Computed values

Mg8SnBi2 in C2/m
functional: DFT (r2SCAN)
modulus of rigidity: 16.5 GPa
elastic modulus: 43.5 GPa
Poisson ratio: 0.32
theoretical density: 4.58 g/cm3
modulus of hydrostatic compression: 38.9 GPa
universal anisotropy index A^U: 1.2

Hf2MoO6 in P-1
functional: r2SCAN+U
modulus of rigidity: 115 GPa
elastic modulus: 297 GPa
Poisson ratio: 0.29
theoretical density: 9.06 g/cm3
modulus of hydrostatic compression: 235 GPa
universal anisotropy index A^U: 0.83

LaRh3Cu2 in P6/mmm
functional: DFT (r2SCAN)
modulus of rigidity: 61.4 GPa
elastic modulus: 163 GPa
Poisson ratio: 0.32
theoretical density: 9.63 g/cm3
modulus of hydrostatic compression: 154 GPa
universal anisotropy index A^U: 0.09

Ba4Mo3O10 in C2/m
functional: r2SCAN+U
modulus of rigidity: 72.3 GPa
elastic modulus: 186 GPa
Poisson ratio: 0.29
theoretical density: 6.70 g/cm3
modulus of hydrostatic compression: 144 GPa
universal anisotropy index A^U: 0.20

Tb2Mo3Si4 in P2_1/c
functional: DFT (r2SCAN)
modulus of rigidity: 105 GPa
elastic modulus: 259 GPa
Poisson ratio: 0.24
theoretical density: 7.88 g/cm3
modulus of hydrostatic compression: 164 GPa
universal anisotropy index A^U: 0.08

Y2GeMoO8 in I-4
functional: DFT (r2SCAN)
modulus of rigidity: 31.6 GPa
elastic modulus: 88.8 GPa
Poisson ratio: 0.40
theoretical density: 5.50 g/cm3
modulus of hydrostatic compression: 154 GPa
universal anisotropy index A^U: 13

Y4Ni3Ag in Pmm2
functional: DFT (r2SCAN)
modulus of rigidity: 22.8 GPa
elastic modulus: 62.4 GPa
Poisson ratio: 0.37
theoretical density: 6.28 g/cm3
modulus of hydrostatic compression: 77.3 GPa
universal anisotropy index A^U: 0.55

BaAu4In6 in P-6m2
functional: DFT (r2SCAN)
modulus of rigidity: 22.7 GPa
elastic modulus: 61.4 GPa
Poisson ratio: 0.35
theoretical density: 10.4 g/cm3
modulus of hydrostatic compression: 69.2 GPa
universal anisotropy index A^U: 0.29

LuO(NO3) in Aem2
functional: r2SCAN+rVV10
modulus of rigidity: 31.8 GPa
elastic modulus: 78.3 GPa
Poisson ratio: 0.23
theoretical density: 6.05 g/cm3
modulus of hydrostatic compression: 34.3 GPa
universal anisotropy index A^U: 2.6

ScZnAlGe2 in P3m1
functional: DFT (r2SCAN)
modulus of rigidity: 49.5 GPa
elastic modulus: 124 GPa
Poisson ratio: 0.25
theoretical density: 4.97 g/cm3
modulus of hydrostatic compression: 82.3 GPa
universal anisotropy index A^U: 0.19

FeH2P3O10 in P2_1/c
functional: r2SCAN+U
modulus of rigidity: 27.5 GPa
elastic modulus: 64.8 GPa
Poisson ratio: 0.18
theoretical density: 2.76 g/cm3
modulus of hydrostatic compression: 31.5 GPa
universal anisotropy index A^U: 0.83

Cu2NiSnO4 in P2/m
functional: r2SCAN+U
modulus of rigidity: 50.2 GPa
elastic modulus: 135 GPa
Poisson ratio: 0.35
theoretical density: 6.29 g/cm3
modulus of hydrostatic compression: 138 GPa
universal anisotropy index A^U: 2.4

L21 Ru2MnSn
functional: DFT (r2SCAN)
modulus of rigidity: 109 GPa
elastic modulus: 277 GPa
Poisson ratio: 0.27
theoretical density: 10.4 g/cm3
modulus of hydrostatic compression: 204 GPa
universal anisotropy index A^U: 0.25

MnAl3 in P4_2/mnm
functional: DFT (r2SCAN)
modulus of rigidity: 69.9 GPa
elastic modulus: 168 GPa
Poisson ratio: 0.20
theoretical density: 3.47 g/cm3
modulus of hydrostatic compression: 91.9 GPa
universal anisotropy index A^U: 1.4
expt.: MnAl3 (phase not stated): density 3.896 g/cm³ (X-ray)

Pt5GaP in P4/mmm
functional: DFT (r2SCAN)
modulus of rigidity: 73.9 GPa
elastic modulus: 201 GPa
Poisson ratio: 0.36
theoretical density: 16.9 g/cm3
modulus of hydrostatic compression: 237 GPa
universal anisotropy index A^U: 0.92

Cu2ZnF8 in P2_1/c
functional: DFT (r2SCAN)
modulus of rigidity: 20.9 GPa
elastic modulus: 54.2 GPa
Poisson ratio: 0.30
theoretical density: 4.35 g/cm3
modulus of hydrostatic compression: 40.3 GPa
universal anisotropy index A^U: 2.1

La4Y11S22 in C2/m
functional: DFT (r2SCAN)
modulus of rigidity: 35.8 GPa
elastic modulus: 92.5 GPa
Poisson ratio: 0.29
theoretical density: 4.13 g/cm3
modulus of hydrostatic compression: 74.4 GPa
universal anisotropy index A^U: 0.17

URu2Al10 in Cmcm
functional: DFT (r2SCAN)
modulus of rigidity: 78.0 GPa
elastic modulus: 193 GPa
Poisson ratio: 0.24
theoretical density: 5.63 g/cm3
modulus of hydrostatic compression: 123 GPa
universal anisotropy index A^U: 0.14

Lu4Ru7Ge6 in Im-3m
functional: DFT (r2SCAN)
modulus of rigidity: 86.3 GPa
elastic modulus: 220 GPa
Poisson ratio: 0.28
theoretical density: 10.9 g/cm3
modulus of hydrostatic compression: 165 GPa
universal anisotropy index A^U: 0.03

Sc2MgAu2Zn2Al in P-4m2
functional: DFT (r2SCAN)
modulus of rigidity: 40.9 GPa
elastic modulus: 108 GPa
Poisson ratio: 0.32
theoretical density: 8.00 g/cm3
modulus of hydrostatic compression: 101 GPa
universal anisotropy index A^U: 2.1

Ta2Pd4Pt in C2/m
functional: DFT (r2SCAN)
modulus of rigidity: 82.9 GPa
elastic modulus: 223 GPa
Poisson ratio: 0.34
theoretical density: 15.1 g/cm3
modulus of hydrostatic compression: 235 GPa
universal anisotropy index A^U: 0.93

Y2MgAl in Fm-3m
functional: DFT (r2SCAN)
modulus of rigidity: 39.6 GPa
elastic modulus: 96.3 GPa
Poisson ratio: 0.22
theoretical density: 3.80 g/cm3
modulus of hydrostatic compression: 56.9 GPa
universal anisotropy index A^U: 1.9

Cu2ZrGa in P6_3/mmc
functional: DFT (r2SCAN)
modulus of rigidity: 64.8 GPa
elastic modulus: 169 GPa
Poisson ratio: 0.30
theoretical density: 7.91 g/cm3
modulus of hydrostatic compression: 141 GPa
universal anisotropy index A^U: 0.01

FeCo4Ni7 in P-1
functional: DFT (r2SCAN)
modulus of rigidity: 104 GPa
elastic modulus: 268 GPa
Poisson ratio: 0.29
theoretical density: 9.09 g/cm3
modulus of hydrostatic compression: 215 GPa
universal anisotropy index A^U: 1.3